Calculated properties

SOGGA run on BaAgSn [P6₃/mmc, #194] finished: density of electronic states g(E) within roughly 0.2 eV on either side of the Fermi level = 1.155 states/eV per atom
r2SCAN+rVV10 run on ZrMoSe3Te [P3m1], +1% biaxial strain in the (0001) plane finished: density of electronic states g(E) within roughly 0.2 eV on either side of the Fermi level = 0.296 states/eV per atom, E(ε) − E(0) = 1.425 meV per atom, direction-averaged in-plane stress σip (positive for tension) = 1.019 GPa
LDA run on TaV₃Ge₂C₂ [P3m1, #156] finished: density of electronic states g(E) within roughly 0.2 eV on either side of the Fermi level = 0.545 states/eV per atom
AM05 run on MgAu₂ZnAl [P3m1, #156] finished: density of electronic states g(E) within roughly 0.2 eV on either side of the Fermi level = 0.259 states/eV per atom
HSE06 run on Ga2AlN2P [P3m1], -1% biaxial strain in the (11-20) plane finished: density of electronic states g(E) within roughly 0.2 eV on either side of the Fermi level = 0.036 states/eV per atom
LDA run on VMnGa [I4mm, #107], -1.5% uniaxial strain along [001] finished: density of electronic states g(E) within roughly 0.2 eV on either side of the Fermi level = 1.032 states/eV per atom, Fermi-surface average of vF = 2.128 10⁵ m/s, E(ε) − E(0) = 1.980 meV per atom, axial stress under uniaxial loading (tensile positive) = -3.262 GPa
optB88-vdW run on Sn₂ZrS₄Te₂ [P3m1, #156] finished: density of electronic states g(E) within roughly 0.2 eV on either side of the Fermi level = 0.232 states/eV per atom
LDA (VWN) run on La₂Au [R-3m, #166], on the lattice of La2Rh finished: density of electronic states g(E) within roughly 0.2 eV on either side of the Fermi level = 1.286 states/eV per atom, Fermi-surface average of vF = 3.049 10⁵ m/s
r2SCAN+rVV10 run on Hf₂InC [R-3m, #166] finished: density of electronic states g(E) within roughly 0.2 eV on either side of the Fermi level = 0.213 states/eV per atom, Fermi-surface average of vF = 6.936 10⁵ m/s
PBEsol run on Zr2WMo [P4mm] finished: density of electronic states g(E) within roughly 0.2 eV on either side of the Fermi level = 0.977 states/eV per atom, G_VRH = 65.65 GPa, E_Hill = 172.2 GPa, elastic modulus C11 = 315.9 GPa, elastic modulus C12 = 92.89 GPa, elastic modulus C13 = 106.2 GPa
r2SCAN+SOC run on Ga [Cmcm, #63] finished: density of electronic states g(E) within roughly 0.2 eV on either side of the Fermi level = 0.321 states/eV per atom, Fermi-surface average of vF = 14.85 10⁵ m/s
HSE06 run on TiNiCuAl [F-43m, #216] finished: density of electronic states g(E) within roughly 0.2 eV on either side of the Fermi level = 0.324 states/eV per atom, Fermi-surface average of vF = 4.343 10⁵ m/s